DFT results

## bare ruthenium(0001), reaction [C6H5N]H* + NiCp2 → [C6H5N]Ni(C5H5)* + CpH (NiCp2 = bis(cyclopentadienyl)nickel) at a full inhibitor layer of aniline (bound by aniline → C6H6N* + ½ H2; 1.9 per nm²), less one molecule per cell,, in-plane cell area 1.57 nm²
optB88-vdW//r2SCAN+rVV10 results
remark: not checked against measurements; a higher saddle may lie on the way; a spectator ligand has slipped on or left its metal; its electronic state is in doubt
saddle-point energy relative to the isolated reactants: -0.79 eV
reaction barrier from the adsorbed state: 2.17 eV